r²SCANh run on calcium tin oxide CaSnO3 [Pnma, orthorhombic] (remark: without LO-TO splitting) finished: highest Γ-point phonon frequency = 746 cm⁻¹